Calculated properties

| compound | functional | remark | result |
|---|---|---|---|
| film of Pnma SnS(100) on Cmc2$_1$ Ag$_5$SbS$_4$(010) | r2SCAN+rVV10 | - | work of separation 0.297 J/m²; shortest distance across 3.14 Å; interface dipole -0.435 eV |
| Fm-3m BaO(100) on Fm-3m BaF2(111) | r2SCAN+rVV10 | - | work of separation 0.481 J/m²; shortest distance across 2.69 Å; interface dipole -0.472 eV |
| film of R$\bar{3}$m Bi$_3$Se$_4$(0001) on Fm$\bar{3}$m BaF$_2$(111) | r2SCAN+rVV10 | this method failed a lab check: work of separation | work of separation 0.345 J/m² |
| film of F$\bar{4}$3m ZnS(100) on P$\bar{1}$ HfZrO$_4$(001) [baddeleyite (001)] | r2SCAN+rVV10 | - | work of separation 1.37 J/m²; shortest distance across 2.03 Å; interface dipole 0.199 eV |